First-principles data

harmonic transition-state theory on rev-vdW-DF2 predicts that CCC* → C2* + C* on aluminum/copper-terminated θ-CuAl₂(101) (remark: this method missed its lab check on barriers; the surface itself rearranges) has a log10(k_f/s⁻¹) at 200 °C of -2.5, a log10(k_f/s⁻¹) at 300 °C of 0.2, a log10(k_f/s⁻¹) at 400 °C of 2.2 and a lg(k_rev/s⁻¹) at 300 °C, site-normalised, unit coverages of 4.5.
harmonic transition-state theory on RPBE//rev-vdW-DF2 gives SiHOC(CH₃)(CHC(CH₃)(O))(ads) → SiOC(CH₃)(CHC(CH₃)(O))(ads) + H(ads) on Rh(100) (remark: the path may rise further; only an estimate, as no saddle converged) a log10(k_f/s⁻¹) at 200 °C of 8.7, a log10(k_f/s⁻¹) at 300 °C of 9.5, a log10(k_f/s⁻¹) at 400 °C of 10.2 and a lg(k_rev/s⁻¹) at 300 °C, site-normalised, unit coverages of 3.6.
harmonic transition-state theory on r2SCAN+rVV10//rev-vdW-DF2 predicts that the reaction Zr(N(CH3)2)3(Cp)* → Zr(N(CH3)2)3* + (Cp)* on Al-terminated D023-ZrAl3(110) (remark: the same calculation in rev-vdW-DF2 missed its lab check on barriers; only an estimate, as no saddle converged) has a log10(k_f/s⁻¹) at 200 °C of 1.0, a log10(k_f/s⁻¹) at 300 °C of 3.3, a log10(k_f/s⁻¹) at 400 °C of 4.9, a lg(k_rev/s⁻¹) at 300 °C, site-normalised, unit coverages of -4.3 and a log10 of the reactive sticking coefficient at 300 °C of -2.8.
harmonic transition-state theory on RPBE//rev-vdW-DF2 gives the reaction Ir(MeCp)(chd)* + O* → Ir(cyclo[CH2CHCHCHCHCH])(MeCp)* + OH* on Ir(100) (chd: 1,3-cyclohexadiene) (remark: an adsorbate's ring lies on the surface, and has nearly left its metal; DFT didn't follow the whole path) a base-10 logarithm of the per-site forward rate constant in s⁻¹ at 200 °C and unit coverages of 2.3, a base-10 logarithm of the per-site forward rate constant in s⁻¹ at 300 °C and unit coverages of 4.0 and a base-10 logarithm of the per-site forward rate constant in s⁻¹ at 400 °C and unit coverages of 5.3.